{"compound": "Fe3CoPt4(110) slab", "space_group": "P4/mmm", "system": "slab thickness = 3.8 Å", "method": "WC", "density of states within about 0.2 eV of the Fermi level [states/eV per atom]": 1.129, "spin polarisation near the Fermi level [%]": -70.90, "largest spin moment on one atom [μB]": 3.299}